{"compound": "Cs3Ag3Ta2S8", "space_group": "C2, #5", "method": "HSE06", "calculated smallest valence-to-conduction band separation at the same k-point [eV]": 3.31, "calculated fundamental gap including spin–orbit effects [eV]": 3.10, "calculated minimum direct band gap with spin-orbit coupling [eV]": 3.28}
{"compound": "Ca2ZrSe4", "space_group": "Pbam, #55", "method": "HSE06", "calculated smallest valence-to-conduction band separation at the same k-point [eV]": 1.56, "calculated fundamental gap including spin–orbit effects [eV]": 1.49}
{"compound": "CaBi2RuO6", "space_group": "C2, #5", "method": "HSE06", "calculated smallest valence-to-conduction band separation at the same k-point [eV]": 1.76}
{"compound": "CuAu2InO6", "space_group": "C2/c, #15", "method": "r2SCAN+U+rVV10", "calculated smallest valence-to-conduction band separation at the same k-point [eV]": 0.92, "calculated fundamental gap including spin–orbit effects [eV]": 0.66, "calculated minimum direct band gap with spin-orbit coupling [eV]": 0.87}
{"compound": "CaH4C4O6", "space_group": "C2221", "method": "HSE06", "calculated smallest valence-to-conduction band separation at the same k-point [eV]": 6.63, "calculated fundamental gap including spin–orbit effects [eV]": 6.54}
{"compound": "Rb2Ag2HfSe4", "space_group": "C222, #21", "method": "HSE06", "calculated smallest valence-to-conduction band separation at the same k-point [eV]": 3.01, "calculated fundamental gap including spin–orbit effects [eV]": 2.55, "calculated minimum direct band gap with spin-orbit coupling [eV]": 2.99}
{"compound": "Ag3IrO4", "space_group": "P4122, #91", "method": "r²SCAN", "calculated smallest valence-to-conduction band separation at the same k-point [eV]": 0.11, "calculated fundamental gap including spin–orbit effects [eV]": 0.00}
{"compound": "Rb3Y(AsO4)2", "space_group": "P-3m1, #164", "method": "HSE06", "calculated smallest valence-to-conduction band separation at the same k-point [eV]": 5.89, "calculated fundamental gap including spin–orbit effects [eV]": 5.76}